## HfZrO4 (P-4m2), at 5 GPa
PBEsol results
volume: 10.7 Å^3/atom

## InSbSeTe2 (No. 160)
LDA results
volume: 28.6 Å^3/atom